DFT results

- an O vacancy near the interface of SiO2 on the polar faces of Al0.25Ga0.75N, 5.9 Å into the amorphous SiO2 from interface 1, the metal face, (0001), of Al0.25Ga0.75N against SiO2, total charge +1, reaction: among the atoms of Si-H-Si, a step that breaks O-Si and Si-H and forms Ga-O and O-H: HISS (remark: one path at one site in one model; may include a change elsewhere in the stack; not checked against measurements) reaction energy (final less initial state) 3.27 eV
- near-interface Hf-O bond (regular, non-defective) in the HfO$_2$/Si(001) stack, 1.7 Å into the amorphous HfO2 from interface 1, the upper (001) face of Si against HfO2, total charge 0, reaction: among the atoms of Hf-O + HF, a step that breaks Si-O, O-Hf, O-H and Hf-F and forms Si-F, O-H and O-Hf: r2SCAN+rVV10 (remark: one path at one site in one model; an end point may not be fully relaxed; not checked against measurements) reaction energy (final less initial state) 1.50 eV